Calculations on BaSr2MgO (space group P4/mmm) with OFR2 yield an electronic DOS in a window of about ±0.2 eV centered on the Fermi energy of 0.649 states/eV per atom. Calculations on palladium monotelluride (PdTe) (space group P42/mmc) with HSE06 yield an electronic DOS in a window of about ±0.2 eV centered on the Fermi energy of 0.113 states/eV per atom. With HSE06+D3(BJ), we obtain for NbS3TeZr (space group P3m1) an electronic DOS in a window of about ±0.2 eV centered on the Fermi energy of 0.412 states/eV per atom, an arithmetic mean of the Voigt and Reuss shear moduli of 36.85 GPa, an isotropic Young's modulus in the Voigt–Reuss–Hill (VRH) scheme of 88.50 GPa, an elastic tensor component C11 of 149.2 GPa, an elastic tensor component C12 of 32.29 GPa and an elastic tensor component C13 of 11.69 GPa. With BLYP+SOC, we obtain for Zr2WAu (space group Fm-3m) an electronic DOS in a window of about ±0.2 eV centered on the Fermi energy of 0.823 states/eV per atom. With HSE06, we obtain for CuLaP (space group I41md) (lattice parameters set to LaRhP values) an electronic DOS in a window of about ±0.2 eV centered on the Fermi energy of 0.533 states/eV per atom. Calculations on AlCTi2 (space group R-3m) with LDA yield an electronic DOS in a window of about ±0.2 eV centered on the Fermi energy of 0.366 states/eV per atom, an average electron speed at the Fermi level of 3.785 10⁵ m/s and a total energy with respect to the P63/mmc structure of 45.20 meV per atom. With HSE06, we obtain for Hf2ZrMoN4 (space group Pmmm) an electronic DOS in a window of about ±0.2 eV centered on the Fermi energy of 0.304 states/eV per atom. With PBEsol, we obtain for Hf2Mo2V (space group R-3m) (under uniaxial strain of +3.6% in the [11-20] direction, other dimensions fixed) an electronic DOS in a window of about ±0.2 eV centered on the Fermi energy of 1.127 states/eV per atom, an E(ε) − E(0) of 13.90 meV per atom and a σ_uniaxial (tensile > 0) of 7.081 GPa. Calculations on La2InTe (space group Cmcm) with r2SCAN yield an electronic DOS in a window of about ±0.2 eV centered on the Fermi energy of 0.659 states/eV per atom. With HSE12s, we obtain for Sc2CuAl3 (space group Cm) an electronic DOS in a window of about ±0.2 eV centered on the Fermi energy of 0.578 states/eV per atom. With v2-sregTM, we obtain for CGe2Si2Zr (space group Imm2) ((100) biaxial strain, ε = +1.5%) an electronic DOS in a window of about ±0.2 eV centered on the Fermi energy of 0.317 states/eV per atom. Calculations on Cu6MoTi2 (space group P6/mmm) with LDA (VWN) yield an electronic DOS in a window of about ±0.2 eV centered on the Fermi energy of 0.426 states/eV per atom. Calculations on Cu2NbTi (space group P4/mmm) (lattice parameters set to TiNbZn2 values) with r²SCAN+D3(BJ) yield an electronic DOS in a window of about ±0.2 eV centered on the Fermi energy of 1.067 states/eV per atom and an average electron speed at the Fermi level of 3.764 10⁵ m/s. With r²SCAN+SOC, we obtain for CPbSi4 (space group Imm2) (under uniaxial strain of -3.6% in the [010] direction, other dimensions fixed) an electronic DOS in a window of about ±0.2 eV centered on the Fermi energy of 0.247 states/eV per atom and a σ_uniaxial (tensile > 0) of -6.727 GPa. With PBEsol+D3(BJ), we obtain for Mg2CdN2 (space group I4/mmm) (on the lattice of Mg2ZnN2) an electronic DOS in a window of about ±0.2 eV centered on the Fermi energy of 0.197 states/eV per atom. Calculations on Li3Tl (space group Fm-3m) (+1% biaxial strain in the (111) plane, other dimensions held) with PBEsol+SOC yield an electronic DOS in a window of about ±0.2 eV centered on the Fermi energy of 0.398 states/eV per atom and an average electron speed at the Fermi level of 7.834 10⁵ m/s. Calculations on B4MoSi (space group Immm) with PBEsol yield an electronic DOS in a window of about ±0.2 eV centered on the Fermi energy of 0.254 states/eV per atom, an arithmetic mean of the Voigt and Reuss shear moduli of 203.8 GPa, an isotropic Young's modulus in the Voigt–Reuss–Hill (VRH) scheme of 478.8 GPa, a directionally averaged bare plasma frequency of 6.148 eV, a bulk resistivity × MFP, directional mean of 9.896 10⁻¹⁶ Ω m² and a νH of 0.175. Calculations on AlBaIn3 (space group I4mm) with r2SCAN yield an electronic DOS in a window of about ±0.2 eV centered on the Fermi energy of 0.236 states/eV per atom, a directionally averaged bare plasma frequency of 3.908 eV, a free-carrier plasma energy in the ab plane of 4.449 eV, a bulk resistivity × MFP, directional mean of 30.86 10⁻¹⁶ Ω m², an in-plane ρ0 × λ (⊥ c) of 24.67 10⁻¹⁶ Ω m² and a ρλ along the c-axis of 61.94 10⁻¹⁶ Ω m². With MS2, we obtain for GeNbPd (space group P63mc) (lattice parameters set to HfPdGe values) an electronic DOS in a window of about ±0.2 eV centered on the Fermi energy of 0.831 states/eV per atom. With LDA (VWN), we obtain for BaC2Fe2 (space group I4/mmm) (under biaxial strain of +3% in the (001) plane, other dimensions fixed) an electronic DOS in a window of about ±0.2 eV centered on the Fermi energy of 0.540 states/eV per atom. With r2SCAN, we obtain for AlLaLiZn2 (space group Imm2) an electronic DOS in a window of about ±0.2 eV centered on the Fermi energy of 0.715 states/eV per atom, a directionally averaged bare plasma frequency of 4.209 eV and a bulk resistivity × MFP, directional mean of 13.41 10⁻¹⁶ Ω m². With r2SCAN, we obtain for HfInIrRu (space group F-43m) an electronic DOS in a window of about ±0.2 eV centered on the Fermi energy of 0.110 states/eV per atom. With r2SCAN, we obtain for FeNi2Cu (space group P4/mmm) an electronic DOS in a window of about ±0.2 eV centered on the Fermi energy of 0.625 states/eV per atom, an average electron speed at the Fermi level of 4.667 10⁵ m/s, a spin polarization ratio near the Fermi energy of -55.06 % and a largest local spin magnetic moment μ_spin of 2.991 μB. With HSE06, we obtain for Cl5ORb2W (space group I4mm) (under uniaxial strain of +1.5% in the [001] direction, other dimensions fixed) an electronic DOS in a window of about ±0.2 eV centered on the Fermi energy of 0.431 states/eV per atom.